Computed values

CoAg2CuSn4 in P2/m by PBEsol -> density of states N(E) averaged over approximately EF ± 0.4 eV 0.507 states/eV per atom
PdAl in P2_13, no. 198 by AM05 -> density of states N(E) averaged over approximately EF ± 0.4 eV 0.275 states/eV per atom
Hf4Nb2C3N3 in P2/m, no. 10, neutral hafnium vacancy (site 2 of 2), 24-atom cell by HSE06 -> density of states N(E) averaged over approximately EF ± 0.4 eV 0.176 states/eV per atom
La3Ni4Ga2 in C2/m, no. 12, aluminum substitutional on gallium, 1 in 6 by r²SCAN+SOC -> density of states N(E) averaged over approximately EF ± 0.4 eV 0.751 states/eV per atom
Y3Ru3Ga8 in C2/m, no. 12, neutral gallium self-interstitial, 28-atom cell by mTASK -> density of states N(E) averaged over approximately EF ± 0.4 eV 0.413 states/eV per atom
Y6Al2O in Fm-3m, Ge substituting for Al, 12.5% Ge by r2SCAN -> density of states N(E) averaged over approximately EF ± 0.4 eV 0.885 states/eV per atom
Ge2SiC in Pm by HSE06 -> density of states N(E) averaged over approximately EF ± 0.4 eV 0.042 states/eV per atom
Hf2MnB2 in P4/mbm, Cu substituting for Mn, 1 in 6 by PBEsol -> density of states N(E) averaged over approximately EF ± 0.4 eV 0.461 states/eV per atom